We ran r²SCAN+rVV10 on a regular Si-O bond near the interface of Al2O3 on Si(001) (0.0 Å into the Si from interface 1, the upper (001) face of Si against Al2O3, total charge 0, reaction: Si-O + H2 → Si-H + H-O) (remark: one path at one site in one model; not checked against measurements) and found that its forward energy barrier is 2.38 eV, its activation energy for the reverse reaction, E_a,r is 0.52 eV and its reaction energy (negative = exothermic) is 1.85 eV.
We ran r²SCAN+rVV10 on a substrate-free Hf₀.₅Zr₀.₅O₂ film with a thickness of 8 cation layers, cut parallel to the (101) plane of the polar Pca21 crystal (polar axis c, Hf and Zr in alternate planes, at -1.5% biaxial strain, with 1 × (OH⁻ added on the positive face and H⁺ added on the negative face) per 36 Å² cell) (remark: not checked against measurements) and found that its interlayer relaxation between cation layers 7 and 8 relative to the bulk (numbered from the positive polar surface) is -9.4 %.
We ran HSE06 on r²SCAN geometries on an O atom (bonded to 1 In and 2 Ga at 1.87 to 2.20 Å) in low-density amorphous InGaZnO₄ (5.24 g/cm³) (defect-free, quenched sample 7) (remark: such values missed their lab check; a learned potential made the glass) and found that its ¹⁷O quadrupolar coupling constant C_Q is 3.28 MHz.
When interstitial N in 3C-SiC in F-43m (3C polytype, charge +2, spin 1/2, about C2v symmetry, nucleus: N with 1 C at 1.26 Å and 2 Si at 1.85 Å, part of the defect and with the most spin) is calculated with HSE06, the isotropic part of the nitrogen-14 hyperfine tensor is 22.2 MHz, the axial part b of the ¹⁴N hyperfine interaction (A∥ = a_iso + 2b) is 28.2 MHz, the e²Qq/h (¹⁴N) is 1.81 MHz, the η_Q is 0.35, the net spin within the atom's Voronoi cell is 0.496 electrons and the spin-up minus spin-down s occupation in the atom's PAW sphere is 0.014 electrons.
We ran HSE06 (partly with r²SCAN force constants) + T-matrix and Boltzmann transport on an O-on-N substitution (ON) in indium nitride (charge +1, no free-carrier scattering, 1e20 defects/cm³, 300 K, relaxation-time approximation) (remark: the same calculation in r2SCAN missed its lab check on dopants that give free carriers; the defect's scattering is probably a little low) and found that its frequency below which phonons carry 50% of the heat is 2.2 THz and its phonon MFP at 50% thermal conductivity accumulation is 260 nm.
When a Br-on-N substitution (BrN) in α-silicon nitride in No. 159 (on the 6c site with 3 Si neighbours at a mean 1.73 Å, in the growth that favours it most, with chemical potentials relative to the elements of -1.15 eV for Br and -2.23 eV for N) is calculated with r²SCAN with HSE06 band edges (remark: not converged with the cell's size; an unsure finite-size correction; not checked against measurements), the formation energy at the VBM for charge state -3 is 20.27 eV and the formation energy at the VBM for charge state -4 is 26.42 eV.
We ran ωB97M-V//ωB97X-D3(BJ) on the gas-phase ion-pair formation e⁻ + Mo(EtCp)(CO) → Mo(CO)⁺ + EtCp⁻ + e⁻ (remark: not checked against measurements) and found that its minimum energy thermochemically required for the reaction at 0 K is 8.60 eV.
We ran PBEsol on rescaled r²SCAN geometries on an added hydrogen atom in amorphous Ti₃₇Al₂₇C₃₆ (mean over cells, without zero-point energy) (remark: not checked against measurements; for H in metallic glasses such barriers are mostly above the measured ones; a learned potential made the glass) and found that its per-atom activation energy of the permeation coefficient with H₂ gas as the reference state is 0.39 eV and its activation barrier for diffusion is 0.94 eV.